With HSEsol, we obtain for SiGe3 [R-3m] a volume of 21.7 Å³ per atom.
With r2SCAN+D3(BJ)-ATM, we obtain for orthorhombic CsRbLi2Zn2O4 [C222] (uniaxially strained by +1% along [001]) (remark: without LO-TO splitting) a highest-frequency Γ mode without LO–TO splitting of 565 cm^-1.
Calculations on tetragonal Ba2Sc2O5 [P4/mmm] with mBJ yield a theoretical Eg of 3.52 eV.
Calculations on tetragonal GaAl4Sb5 [I-4] with PET-MAD-S 1.6 (machine-learned potential) yield a lowest zone-center optical phonon frequency (negative if imaginary) of 70.63 cm^-1, an average lattice thermal conductivity at 300 K of 32.19 W/m·K, a lattice thermal conductivity κ⊥ (normal to c) at 300 K of 32.69 W/m·K, a κph ∥ c at 300 K of 31.18 W/m·K and an orientation-averaged phonon thermal conductivity at 300 K for isotopically pure material of 32.73 W/m·K.
With DFT-r2SCAN, we obtain for rhombohedral SnPb3O6 [R3] a me* of 1.56 m₀.
With DFT-PBEsol, we obtain for orthorhombic TiW [Cmmm] an electron-phonon mass enhancement parameter λ of 0.872 and an electron MFP at 300 K of 2.986 nm.
Calculations on tetragonal CsCaAs [P4/nmm] with DFT-PBEsol yield an E_form of -0.88 eV per atom.
With DFT-HSE06, we obtain for trigonal TiV2CN2 [P3m1] a volume of 9.0 Å³ per atom.
Calculations on trigonal Cd2HgSTe2 [P3m1] with DFT-PBEsol (remark: without LO-TO splitting) yield a highest-frequency Γ mode without LO–TO splitting of 258 cm^-1.
With OFR2, we obtain for rhombohedral Ti2CO [R3m] a mean density of states in a window of roughly ±0.2 eV centred on EF of 0.200 states/eV per atom and a mean Fermi velocity ⟨vF⟩ of 2.757 10⁵ m/s.
Calculations on tetragonal In2GaAlP4 [P-4m2] with DFT-r2SCAN yield an elastic Debye temperature θD of 378.1 K.
Calculations on Ag2SnTe3 [Imm2] with DFT-PBEsol yield an elastic Debye temperature θD of 153.1 K.
With PET-OMat-S (machine-learned potential), we obtain for tetragonal AlNbO4 [I-4m2] (biaxial ε∥ = -2%, (001) plane) an E(ε) − E(0) of 9.857 meV/atom and a mean in-plane stress σ∥ (positive = tensile) of -6.696 GPa.
Calculations on tetragonal MoCu4 [I4/m] with DFT-HSE06 yield a theoretical Eg of 0.00 eV.
Calculations on trigonal GaBAs2 [P3m1] (biaxial ε∥ = +1.2%, (0001) plane) with TM (remark: doubtful: the cell isn't fully relaxed) yield an E(ε) − E(0) of 3.136 meV/atom and a mean in-plane stress σ∥ (positive = tensile) of 2.118 GPa.
Calculations on monoclinic NaMg2InSeS3 [Cm] with DFT-r2SCAN yield a me* of 0.29 m₀.
Calculations on cubic LuAl [Pm-3m] with DFT-PBEsol yield a B0 of 73 GPa.
Calculations on trigonal SnIn4Te7 [P-3m1] with rVV10 yield an E_form of -0.24 eV per atom.
Calculations on orthorhombic CSiGe2 [Pmm2] with DFT (LDA) yield a mean density of states in a window of roughly ±0.2 eV centred on EF of 0.220 states/eV per atom and a mean Fermi velocity ⟨vF⟩ of 9.255 10⁵ m/s.
With DFT-PBEsol, we obtain for RuB [P-6m2] (+2.4% biaxial strain in the (11-20) plane) a lowest zone-center optical phonon frequency (negative if imaginary) of 507.6 cm^-1.
With DD-RSH-CAM, we obtain for rhombohedral Be2Mg2Se3Te [R3m] (uniaxially strained by -2% along [1-100]) a theoretical direct band gap of 2.479 eV.
Calculations on rhombohedral LuZnPO [R-3m] with MACE-MPA-0+D3(BJ) (machine-learned potential) yield a lowest zone-center optical phonon frequency (negative if imaginary) of 76.64 cm^-1.
With LAK, we obtain for trigonal AlVW [P3m1] a theoretical Eg of 0.00 eV.
With r2SCAN+rVV10, we obtain for rhombohedral GeSc2Se4 [R3m] a volume of 24.5 Å³ per atom.